Simulation summary

According to harmonic transition-state theory on optB88-vdW//rev-vdW-DF2, the decomposition of surface-bound CH3C(O)CH2O to surface-bound CH2C(O)CH2O and hydrogen adatom on Cu(111) (remark: the same calculation in rev-vdW-DF2 missed its lab check on barriers) has a log10 of the forward rate constant in s⁻¹ at 200 °C of 0.8, a log10 of the forward rate constant in s⁻¹ at 300 °C of 2.7, a log10 of the forward rate constant in s⁻¹ at 400 °C of 4.1 and a log10 of the site-normalized backward rate constant in s⁻¹ at unit coverages, 300 °C of 7.7.
According to transition-state theory on ωB97M-V//r2SCAN+rVV10, the reaction O-H* + SiH2Cl2 → O-SiH2Cl* + HCl on amorphous Al2O3 surface with an OH density of 7.2 nm⁻² (1.11 nm² surface unit cell, gas-phase pressure of 10 Pa) (remark: r2SCAN+rVV10 missed its lab check on sticking probabilities; includes a surface proton's move; one patch of a glass that a learned potential made; other bonds change too; the saddle covers only part of the step; the slab has a lower form) has a log10(r_net / s⁻¹) per site at 150 °C, competing reactions neglected of 4.4, a log10(r_net / s⁻¹) per site at 250 °C, competing reactions neglected of 4.4, a log10(r_net / s⁻¹) per site at 350 °C, competing reactions neglected of 4.3 and a log10(r_net / s⁻¹) per site at 450 °C, competing reactions neglected of 4.3.
At the rev-vdW-DF2//PBE0-D3(BJ) level, the gas-phase reaction AlH2(MeCp) → AlH + cyclo[C(CH3)CHCH2CHCH] (remark: not checked against measurements) shows an enthalpy of reaction at 298 K of 192.1 kJ/mol.
According to ωB97M-V//ωB97X-D3(BJ), the gas-phase dissociative electron attachment e⁻ + GeCl3(OEt) → GeCl2(OEt)⁻ + Cl (remark: not checked against measurements) has a 0 K thermochemical limit for the reaction of 0.31 eV.